DFT (r2SCAN) gives La2 Mg1 O12 Sr2 Zr3 (P1) a lattice thermal conductivity in its best direction at 300 K by the Boltzmann equation in r2SCAN of 3.24 W/(m K).

DFT (r2SCAN) predicts that gamma-In2Se3 (P61) has a magnetic moment of 0.00 μB/atom.